Computed values

amorphous In-Zn mixed oxide with a molar In-to-Zn ratio of 2:1, O atom (neighbours Zn at 2.13 Å (which has 4 O), In at 2.16 Å (6 O), In at 2.16 Å (5 O), In at 2.24 Å (6 O); 1.73 Å from the defect) at an O vacancy (charge +2; the missing O was bonded to 3 In and 1 Zn; nearest metals Zn at 2.0 Å, In at 2.4 Å, In at 2.5 Å, In at 2.6 Å and In at 3.3 Å) | r2SCAN (remark: such values missed their lab check; a learned potential made the glass) | ¹⁷O quadrupole coupling C_Q (eQV_zz/h) 2.55 MHz | EFG asymmetry parameter η 0.33
low-density a-InGaZnO4 model with ρ = 5.24 g·cm⁻³, O atom (bonded to 1 In and 2 Ga; 3.25 Å from the defect) at an O vacancy with one H 3.9 Å away (charge -1; as H on metal; the missing O was bonded to 2 In and 1 Ga; the metals nearest to the vacant site are In at 1.6 Å, In at 2.0 Å, In at 2.9 Å, In at 3.5 Å and Ga at 3.5 Å) | r2SCAN (remark: such values missed their lab check; a learned potential made the glass; metals trap two of the electrons, and in HSE06 such forms are almost never as stable as charge +1) | ¹⁷O quadrupole coupling C_Q (eQV_zz/h) 5.31 MHz | EFG asymmetry parameter η 0.19
amorphous In-Zn mixed oxide with a molar In-to-Zn ratio of 1:1, O atom (bonded to 3 In; 3.26 Å from the defect) at an O vacancy (charge 0; the missing O was bonded to 1 In and 3 Zn; nearest metals In at 1.9 Å, Zn at 2.0 Å, Zn at 2.3 Å, Zn at 2.4 Å and In at 2.9 Å) | LAK on r2SCAN geometries (remark: such values missed their lab check; a learned potential made the glass; it may ionize in a larger cell) | ¹⁷O quadrupole coupling C_Q (eQV_zz/h) 2.50 MHz
amorphous In-Zn mixed oxide with a molar In-to-Zn ratio of 5:1, O atom (bonded to 2 In and 2 Zn at 1.96 to 2.39 Å), quenched sample no. 4, free of defects | LAK on r2SCAN geometries (remark: such values missed their lab check; a learned potential made the glass; the sign means little, as η is near 1) | ¹⁷O quadrupole coupling C_Q (eQV_zz/h) 1.34 MHz
amorphous 5:1:6 indium-gallium-zinc oxide, O atom (bonded to 3 In and 1 Zn; 2.66 Å from the defect) at an O vacancy with one H 3.2 Å away (charge -1; as H on metal; the missing O was bonded to 1 In, 1 Ga and 1 Zn; the metals nearest to the vacant site are In at 1.7 Å, In at 2.0 Å, In at 2.3 Å, Zn at 2.3 Å and Zn at 3.7 Å) | LAK on r2SCAN geometries (remark: such values missed their lab check; a learned potential made the glass; the structure isn't a minimum in HSE06; metals trap two of the electrons, and in HSE06 such forms are almost never as stable as charge +1) | ¹⁷O quadrupole coupling C_Q (eQV_zz/h) 2.30 MHz
amorphous Ga-Zn mixed oxide with a molar Ga-to-Zn ratio of 1:2, O atom (bonded to 1 Ga and 3 Zn; 2.88 Å from the defect) at an O vacancy (charge +2; the missing O was bonded to 1 Ga and 3 Zn; nearest metals Zn at 2.5 Å, Zn at 2.7 Å, Zn at 2.8 Å, Zn at 2.9 Å and Ga at 3.0 Å) | HSE06 on r2SCAN geometries (remark: such values missed their lab check; a learned potential made the glass; includes a lasting rearrangement of the glass) | ¹⁷O quadrupole coupling C_Q (eQV_zz/h) 3.61 MHz
amorphous In-Ga-Zn oxide (In:Ga:Zn = 3:1:1), O atom (bonded to 3 In; 3.09 Å from the defect) at an O vacancy holding one H (charge -1; as H on metal; the missing O was bonded to 2 In, 1 Ga and 1 Zn; nearest metals Zn at 2.0 Å, Ga at 2.1 Å, In at 2.3 Å, In at 2.5 Å and In at 3.2 Å) | HSE06 on r2SCAN geometries (remark: such values missed their lab check; a learned potential made the glass; it may ionize in a larger cell; metals trap two of the electrons, and in HSE06 such forms are almost never as stable as charge +1) | ¹⁷O quadrupole coupling C_Q (eQV_zz/h) 3.70 MHz
amorphous In-Zn mixed oxide with a molar In-to-Zn ratio of 1:2, O atom (bonded to 1 In and 3 Zn; 3.09 Å from the defect) at an O vacancy holding one H (charge -1; as H on metal; the missing O was bonded to 4 Zn; nearest metals Zn at 1.6 Å, Zn at 1.6 Å, Zn at 1.8 Å, Zn at 2.1 Å and Zn at 3.3 Å) | r2SCAN (remark: such values missed their lab check; a learned potential made the glass; it may ionize in a larger cell; metals trap two of the electrons, and in HSE06 such forms are almost never as stable as charge +1) | ¹⁷O quadrupole coupling C_Q (eQV_zz/h) 3.59 MHz | EFG asymmetry parameter η 0.55
amorphous Ga-Zn mixed oxide with a molar Ga-to-Zn ratio of 1:1, O atom (bonded to 2 Ga and 1 Zn at 1.84 to 1.97 Å) (the lower in coupling of 2 such), quenched sample no. 5, free of defects | r2SCAN with semicore states (remark: such values missed their lab check; a learned potential made the glass) | ¹⁷O quadrupole coupling C_Q (eQV_zz/h) 4.88 MHz
Ga2O3 in the amorphous phase, O atom (bonded to 3 Ga; 3.65 Å from the defect) at an O vacancy holding two H (charge 0; as two H on metals; the missing O was bonded to 3 Ga; nearest metals Ga at 1.6 Å, Ga at 2.0 Å, Ga at 2.1 Å, Ga at 3.0 Å and Ga at 3.6 Å) | r2SCAN (remark: such values missed their lab check; a learned potential made the glass) | ¹⁷O quadrupole coupling C_Q (eQV_zz/h) 5.27 MHz | EFG asymmetry parameter η 0.30
amorphous In-Zn oxide (In:Zn = 1:5), O atom (bonded to 1 In and 3 Zn; 3.75 Å from the defect) at an O vacancy holding one H (charge +1; as H on metal; the missing O was bonded to 1 In and 3 Zn; nearest metals Zn at 2.0 Å, Zn at 2.2 Å, In at 2.6 Å, Zn at 2.7 Å and Zn at 3.2 Å) | HSE06 on r2SCAN geometries (remark: such values missed their lab check; a learned potential made the glass) | ¹⁷O quadrupole coupling C_Q (eQV_zz/h) -2.80 MHz
amorphous 2:1:3 indium-gallium-zinc oxide, O atom (bonded to 2 In and 2 Zn at 1.88 to 2.35 Å), quenched sample no. 4, free of defects | LAK on r2SCAN geometries (remark: such values missed their lab check; a learned potential made the glass) | ¹⁷O quadrupole coupling C_Q (eQV_zz/h) 2.24 MHz
amorphous 2:3:1 indium-gallium-zinc oxide, O atom (bonded to 3 Ga; 2.80 Å from the defect) at an O vacancy holding two H (charge 0; as two H on metals; the missing O was bonded to 1 In and 2 Ga; nearest metals Ga at 1.8 Å, In at 2.2 Å, Ga at 2.4 Å, Ga at 3.4 Å and Ga at 3.8 Å) | LAK on r2SCAN geometries (remark: such values missed their lab check; a learned potential made the glass) | ¹⁷O quadrupole coupling C_Q (eQV_zz/h) 5.26 MHz
amorphous In-Zn mixed oxide with a molar In-to-Zn ratio of 1:3, O atom (bonded to 1 In and 4 Zn; 3.30 Å from the defect) at an O vacancy with one H 2.2 Å away (charge -1; as H on metal; the missing O was bonded to 1 In and 3 Zn; the metals nearest to the vacant site are Zn at 1.6 Å, In at 1.9 Å, Zn at 2.1 Å, Zn at 2.2 Å and Zn at 3.2 Å) | LAK on r2SCAN geometries (remark: such values missed their lab check; a learned potential made the glass; the structure isn't a minimum in HSE06; it may ionize in a larger cell; metals trap two of the electrons, and in HSE06 such forms are almost never as stable as charge +1) | ¹⁷O quadrupole coupling C_Q (eQV_zz/h) 1.81 MHz
amorphous In-Ga oxide (In:Ga = 2:1), O atom (bonded to 4 In; 3.82 Å from the defect) at an O vacancy holding one H (charge -1; as H on metal; the missing O was bonded to 2 In and 1 Ga; nearest metals Ga at 1.5 Å, In at 2.0 Å, In at 2.6 Å, In at 3.2 Å and Ga at 3.2 Å) | r2SCAN (remark: such values missed their lab check; a learned potential made the glass; it may ionize in a larger cell; metals trap two of the electrons, and in HSE06 such forms are almost never as stable as charge +1) | ¹⁷O quadrupole coupling C_Q (eQV_zz/h) -2.78 MHz | EFG asymmetry parameter η 0.66
amorphous 1:2:1 indium-gallium-zinc oxide, O atom (bonded to 1 In and 2 Ga; 3.81 Å from the defect) at interstitial H (charge -1; as a hydroxyl; nearest metals In at 2.7 Å, In at 2.9 Å, Ga at 3.1 Å, Ga at 3.2 Å and In at 3.2 Å) | r2SCAN (remark: such values missed their lab check; a learned potential made the glass; metals trap two of the electrons, and in HSE06 such forms are almost never as stable as charge +1; includes a lasting rearrangement of the glass) | ¹⁷O quadrupole coupling C_Q (eQV_zz/h) 4.66 MHz | EFG asymmetry parameter η 0.49
amorphous 1:4:1 indium-gallium-zinc oxide, O atom (bonded to 3 Ga; to 2 Ga without the defect; 3.53 Å from the defect) at an O vacancy with one H 2.5 Å away (charge +1; as H on metal; the missing O was bonded to 3 Ga; the metals nearest to the vacant site are Ga at 1.8 Å, Ga at 2.2 Å, Ga at 2.3 Å, Zn at 2.8 Å and Ga at 3.1 Å) | HSE06 on r2SCAN geometries (remark: such values missed their lab check; a learned potential made the glass) | ¹⁷O quadrupole coupling C_Q (eQV_zz/h) -5.76 MHz
amorphous Ga-Zn mixed oxide with a molar Ga-to-Zn ratio of 5:1, O atom (bonded to 3 Ga; 2.51 Å from the defect) at interstitial H (charge -1; as a hydroxyl; nearest metals Ga at 2.5 Å, Zn at 2.6 Å, Ga at 2.7 Å, Zn at 2.8 Å and Ga at 3.0 Å) | HSE06 on r2SCAN geometries (remark: such values missed their lab check; a learned potential made the glass; metals trap two of the electrons) | ¹⁷O quadrupole coupling C_Q (eQV_zz/h) 6.46 MHz
amorphous 10:1:1 indium-gallium-zinc oxide, O atom (bonded to 2 In and 1 Ga; 2.59 Å from the defect) at interstitial H (charge -1; as H on metal; nearest metals In at 1.9 Å, In at 2.1 Å, Ga at 2.3 Å, Ga at 2.6 Å and In at 2.8 Å) | HSE06 on r2SCAN geometries (remark: such values missed their lab check; a learned potential made the glass; usually not the lowest form at this charge) | ¹⁷O quadrupole coupling C_Q (eQV_zz/h) 4.83 MHz
amorphous In-Ga mixed oxide with a molar In-to-Ga ratio of 1:2, O atom (bonded to 1 In and 3 Ga; to 3 Ga without the defect; 3.55 Å from the defect) at an O vacancy (charge 0; the missing O was bonded to 1 In and 2 Ga; nearest metals Ga at 1.7 Å, In at 1.8 Å, Ga at 2.4 Å, Ga at 3.4 Å and Ga at 3.4 Å) | LAK on r2SCAN geometries (remark: such values missed their lab check; a learned potential made the glass; it may ionize in a larger cell) | ¹⁷O quadrupole coupling C_Q (eQV_zz/h) 2.09 MHz
amorphous In-Ga mixed oxide with a molar In-to-Ga ratio of 1:5, O atom (bonded to 3 Ga; 3.26 Å from the defect) at an O vacancy (charge +2; the missing O was bonded to 3 Ga; nearest metals Ga at 1.8 Å, Ga at 2.0 Å, Ga at 2.3 Å, Ga at 2.5 Å and Ga at 3.2 Å) | HSE06 on r2SCAN geometries (remark: such values missed their lab check; a learned potential made the glass; includes a lasting rearrangement of the glass) | ¹⁷O quadrupole coupling C_Q (eQV_zz/h) 6.64 MHz
amorphous Ga-Zn mixed oxide with a molar Ga-to-Zn ratio of 1:5, O atom (bonded to 1 Ga and 2 Zn at 1.82 to 1.97 Å), quenched sample no. 7, free of defects | r2SCAN with semicore states (remark: such values missed their lab check; a learned potential made the glass) | ¹⁷O quadrupole coupling C_Q (eQV_zz/h) 3.82 MHz
amorphous 3:2:1 indium-gallium-zinc oxide, O atom (bonded to 1 In and 2 Ga at 1.88 to 2.21 Å), quenched sample no. 6, free of defects | LAK on r2SCAN geometries (remark: such values missed their lab check; a learned potential made the glass) | ¹⁷O quadrupole coupling C_Q (eQV_zz/h) 4.83 MHz
amorphous 4:1:1 indium-gallium-zinc oxide, O atom (bonded to 2 In and 1 Zn; 2.50 Å from the defect) at interstitial H (charge +1; as a hydroxyl; nearest metals Zn at 2.3 Å, Ga at 2.5 Å, In at 2.6 Å, In at 3.4 Å and In at 3.4 Å) | LAK on r2SCAN geometries (remark: such values missed their lab check; a learned potential made the glass; includes a lasting rearrangement of the glass) | ¹⁷O quadrupole coupling C_Q (eQV_zz/h) 3.71 MHz